{"compound": "BiMgK", "space_group": "P4/nmm", "method": "HSE06 with spin-orbit coupling", "offset of the lowest direct bandgap above the fundamental bandgap (HSE06 hybrid functional with spin–orbit interaction) [eV]": 0.00, "HSE06 energy gap without minus with spin-orbit interaction [eV]": 0.61}
{"compound": "BiNaS2", "space_group": "C2/m", "method": "HSE06 with spin-orbit coupling", "offset of the lowest direct bandgap above the fundamental bandgap (HSE06 hybrid functional with spin–orbit interaction) [eV]": 0.00, "HSE06 energy gap without minus with spin-orbit interaction [eV]": 0.86}
{"compound": "CdAgLiGeS4", "space_group": "I-4", "method": "HSE06 with spin-orbit coupling", "offset of the lowest direct bandgap above the fundamental bandgap (HSE06 hybrid functional with spin–orbit interaction) [eV]": 0.06, "HSE06 energy gap without minus with spin-orbit interaction [eV]": 0.01}
{"compound": "CuAgLu2S4", "space_group": "P3m1", "method": "HSE06 with spin-orbit coupling", "offset of the lowest direct bandgap above the fundamental bandgap (HSE06 hybrid functional with spin–orbit interaction) [eV]": 0.39, "HSE06 energy gap without minus with spin-orbit interaction [eV]": 0.02}